Simulation summary

Formula, Symmetry, Theory, Result
sodium orthophosphate, "Pmn2_1, no. 31", r2SCAN+rVV10, wavenumber of the lowest optical phonon at the Γ point 76 cm-1; max. Gamma-point phonon frequency (incl. LO/TO splitting) 1098 cm-1
baddeleyite-type titanium(IV) oxide, "P2_1/c, no. 14", r2SCAN+rVV10, wavenumber of the lowest optical phonon at the Γ point 132 cm-1; max. Gamma-point phonon frequency (incl. LO/TO splitting) 859 cm-1
BF6Na3, "P2_1/m, no. 11", r2SCAN+rVV10, wavenumber of the lowest optical phonon at the Γ point 13 cm-1; max. Gamma-point phonon frequency (incl. LO/TO splitting) 1197 cm-1
TlSbO3, Fd-3m, r2SCAN+rVV10, wavenumber of the lowest optical phonon at the Γ point -58 cm-1; max. Gamma-point phonon frequency (incl. LO/TO splitting) 764 cm-1
Br4ClO3Y, "P-1, no. 2", r2SCAN+rVV10, wavenumber of the lowest optical phonon at the Γ point 40 cm-1; max. Gamma-point phonon frequency (incl. LO/TO splitting) 924 cm-1
caesium arsenate, "Pnma, no. 62", r2SCAN+rVV10, wavenumber of the lowest optical phonon at the Γ point 32 cm-1; max. Gamma-point phonon frequency (incl. LO/TO splitting) 823 cm-1
La2STe2, "Cmc2_1, no. 36", r2SCAN+rVV10, wavenumber of the lowest optical phonon at the Γ point 58 cm-1; max. Gamma-point phonon frequency (incl. LO/TO splitting) 291 cm-1
InS2Zr, "R3m, no. 160", DFT-r2SCAN, wavenumber of the lowest optical phonon at the Γ point -23 cm-1; highest Γ-point phonon frequency without LO–TO splitting 341 cm-1
Ga2TeS2, I41md, r2SCAN+rVV10, wavenumber of the lowest optical phonon at the Γ point 55 cm-1; max. Gamma-point phonon frequency (incl. LO/TO splitting) 392 cm-1
BrFSn, "Aem2, no. 39", r2SCAN+rVV10, wavenumber of the lowest optical phonon at the Γ point 50 cm-1; max. Gamma-point phonon frequency (incl. LO/TO splitting) 397 cm-1; smallest principal static dielectric constant 13.16
F16Sn6Ti, "C2/c, no. 15", r2SCAN+rVV10, wavenumber of the lowest optical phonon at the Γ point 14 cm-1; max. Gamma-point phonon frequency (incl. LO/TO splitting) 615 cm-1; smallest principal static dielectric constant 16.48
LaLiS2, "P3m1, no. 156", r2SCAN+rVV10, wavenumber of the lowest optical phonon at the Γ point 138 cm-1; max. Gamma-point phonon frequency (incl. LO/TO splitting) 467 cm-1; lowest IR-active phonon frequency 138 cm-1; zero-frequency birefringence 1.31